r²SCAN+rVV10 gives a 4-atom Zn cluster on Ag(111) (lowest flat-lying form) a smallest Zn-Zn separation within the cluster of 2.59 Å, a min. distance to a surface silver atom of 2.63 Å, a net Bader charge of the cluster of 0.49 e, a Hirshfeld-partitioned net spin moment on the supported cluster of 0.0 μB and an adhesion energy relative to the free cluster frozen in its supported geometry (positive = bound) of 4.62 eV.